DFT results

compound & symmetry & theory & calculated band gap Eg [eV] \\
\hline
Mg4Co7Sb6 & Im-3m & r²SCAN & 0.00 \\